DFT results

[sX-LDA] Al2CaTe4 [#97], (1 0 0) face, t_film = 4.0 Å: calculated E_gap = 2.3 eV
[HISS] Ag5Pd2La4 [#10], (1 0 0) face, t_film = 14.8 Å: calculated E_gap = 0.0 eV
[HSE] In3GaPAs3 [Cm]: calculated E_gap = 0.6 eV
[r²SCAN] In2S2Se [#15], (0 0 1) face, t_film = 6.0 Å: calculated E_gap = 1.5 eV
[LAK] RbLi2AsCl6 [R-3]: calculated E_gap = 4.0 eV
[HSE] CoIr2Ti4 [#166]: calculated E_gap = 0.0 eV
[HSE] BaGaAl [P4/nmm]: calculated E_gap = 0.0 eV
[LDA] ZnCdO2 [#33]: calculated E_gap = 0.0 eV
[HSE] Ba4SbTe2Cl [I4/mmm], (100) surface, 10.3 Å film: calculated E_gap = 1.3 eV
[r2SCAN+SOC] Al8Mo2W [#12], (1 0 0) face, t_film = 13.5 Å: calculated E_gap = 0.0 eV
[HSE] IrTi4Zr [#12], (0 1 0) face, t_film = 4.5 Å: calculated E_gap = 0.0 eV
[HSE03] ZnAgSrSi2 [#119]: calculated E_gap = 0.0 eV